compound, space group, case, functional, result
BaPt2S3(100) surface, "P4_12_12, #92", "Pt-terminated, with S beneath", r2SCAN, work function Φ 4.48 eV
A15 Ti3Ir(110) surface, -, "terminated by a half-occupied layer of Ti, with Ti and Ir beneath", r2SCAN, directionally averaged tensile surface stress 1.2 N/m